DFT results

TASK run on a Ge vacancy near the interface of SiO2 on Si0.75Ge0.25(110) strained to Si, 6.5 Å into the Si0.75Ge0.25 from interface 2, at a site bonded to 1 Ge + 3 Si (remark: one site in one model; shallow levels aren't counted; includes a wider rearrangement of the stack) finished: energetically favoured charge state with EF at the top of the Si0.75Ge0.25 valence band = 0.00 e, lowest-energy charge state with the Fermi level at the Si0.75Ge0.25 CBM = -2 e
HSE06 hybrid DFT run on W on Si's site near the interface of pseudomorphic Si0.75Ge0.25 on Si(001), 2.1 Å into the Si0.75Ge0.25 from interface 1, site bonded to 4 Si (remark: one site in one model; shallow levels aren't counted) finished: energetically favoured charge state with EF at the top of the Si0.75Ge0.25 valence band = 0.00 e, lowest-energy charge state with the Fermi level at the Si0.75Ge0.25 CBM = -1 e